formula & symmetry & system & method & remark & result \\
\hline
bcc Mo Σ3 (112)[11̄0] coherent twin boundary with H at the boundary & - & interstitial site, solute coverage 8.22 atoms/nm² & r²SCAN + Landauer transport & this method missed its lab check on pure metals' clean boundaries; the functionals differ widely on the added resistance; may not be converged & specific resistance added to the clean boundary's 0.041 fΩ m²; specific resistance 0.694 fΩ m²; mean electron reflection probability 45.4 %; Landauer conductance per area 0.6545 ×10¹⁵ S/m² \\
restructured amorphous Si₃N₄ with fluorine and NH & - & one impact of a neutral 25 eV Ar atom, incident along the normal, aimed at a point 0.1 Å from the highest Si atom, on a line that passes 0.69 Å from F 0.6 Å above the top and 0.10 Å from Si 0.8 Å below the top, slab at 0 K, depths below the host's highest atom, negative above it & r²SCAN molecular dynamics & one trajectory, not a mean; a learned potential made the glass & distance from the projectile to its nearest atom (at 1.2 fs) 3.21 Å; distance from the projectile to its nearest atom (at 7.1 fs) 2.58 Å; distance from the projectile to its nearest atom (at 13.1 fs) 1.98 Å; distance from the projectile to its nearest atom (at 19.7 fs) 1.61 Å; distance from the projectile to its nearest atom (at 29.1 fs) 2.21 Å; distance from the projectile to its nearest atom (at 42.2 fs) 2.06 Å \\
gaseous InMe(OEt) & - & name: ethoxo(methyl)indium & ωB97M-V//ωB97X-D3(BJ) & - & In 5s share of the extra electron's orbital in the relaxed anion 34 %; In 5p share of the extra electron's orbital in the relaxed anion 30 %; C 2p share of the extra electron's orbital in the relaxed anion 23 %; share of the extra electron's orbital in the relaxed anion that lies outside the free atoms' occupied shells 4 %; root-mean-square radius of the extra electron's orbital in the relaxed anion 2.2 Å \\
Cu & Fm3̄m, #225 & Cu-site Rh at the energy barrier top for 1/2[11̄0] shear on (110) & r2SCAN & not checked against measurements & segregation energy (on the site nearest the fault plane, negative if bound) 0.193 eV; segregation energy (on the lowest site near the fault, negative if bound) 0.006 eV \\
α-cristobalite SiO2(101) with 4.9 single silanols per nm², after adsorbing 3.7 HF per nm² & - & 1.63 nm² cell & HSE06//r²SCAN+rVV10 & - & shift of the vacuum level from the unmodified surface (against the potential deep in the slab) 0.59 eV \\
monoanion [Al(C₂O₄)₂(H₂O)₂]⁻ in water solution & - & octahedral, singlet, ligand bound by 4 carboxyl O; ligand, in any protonation state: oxalate & ωB97M-V/SMD//B3LYP-D4 with 12 explicit outer waters & - & total intrinsic atomic orbital charge on the outer waters -0.02 e \\
O vacancy with added N near the amorphous Al₂O₃/amorphous In₃GaZn₂O₈ interface & - & 0.4 Å into the a-Al₂O₃ from interface 1 & r2SCAN & one site in one model; shallow levels aren't counted & stable charge with the Fermi level at the VBM of amorphous In3GaZn2O8 2 e; stable charge with the Fermi level at the CBM of amorphous In3GaZn2O8 -1 e \\
Si & - & point defect Mn_Si, total magnetic moment 4 μB for q = -1 and 5 μB for q = -2 & DD-r²SCAN + one-dimensional multiphonon theory with HSE06 coupling & such values missed their lab check badly, and real capture can be far faster & direct multiphonon capture cross-section at 300 K (electron capture at charge -1) 1.2e-17 cm² \\
reaction Ru(tmm)(CO)3* → Ru(CH2C(CH)CH2)(CO)3* + H* on Ru(0001) precovered with 5.0 O per nm² & - & 1.59 nm² cell, tmm: trimethylenemethane & harmonic transition-state theory on RPBE//rev-vdW-DF2 & may be too fast, as any rise to the separated fragments isn't counted & log10 of the forward rate constant in s⁻¹ (200 °C) 10.4; log10 of the forward rate constant in s⁻¹ (300 °C) 10.9; log10 of the forward rate constant in s⁻¹ (400 °C) 11.2; log10 of the reaction probability per collision from the gas (300 °C, if the layer doesn't block it) -7.1 \\
cluster of 2 Co atoms on a MoSe₂ monolayer & - & lowest-energy 2D structure, lying flat & r²SCAN+rVV10 & an atom lies within the surface; the flat form isn't level & shortest Co-Co distance within the cluster 2.48 Å; shortest distance to a surface Mo atom 2.18 Å; net Bader charge on the cluster 0.45 e; net Hirshfeld spin moment on the cluster 2.0 μB; adhesion energy against the free cluster frozen in this shape (positive if bound) 2.86 eV \\
amorphous In-Ga-Zn oxide (In:Ga:Zn = 2:1:1) & - & In atom (bonded to 5 O at 2.06 to 2.24 Å), defect-free, quenched sample 5 & r²SCAN with semicore states & such values missed their lab check, which had only other elements; a learned potential made the glass & quadrupole coupling C_Q of ¹¹⁵In 288 MHz \\
RuAl(110) with 1.0 Cl per nm² on its terrace & - & etch step *AlCl + *Cl → AlCl2(g) (the Al is an adatom, and takes Cl from the terrace), 1.00 nm² cell & r²SCAN+rVV10 & r2SCAN+rVV10's magnetism here may be an artefact & Bader charge of the reacting Cl atom at the transition state -0.78 e \\